Calculated properties

crystal; space group; method; bulk modulus B_0 [GPa]
triclinic Mn3(P2O7)2; P-1, triclinic; r2SCAN+U; 35
Ga4SnSe7; Pc; r2SCAN+rVV10; 33
tetragonal VRhIr6; P4/mmm, tetragonal; r²SCAN; 350
tetragonal CaIr2Ge2; I4/mmm, tetragonal; r²SCAN; 131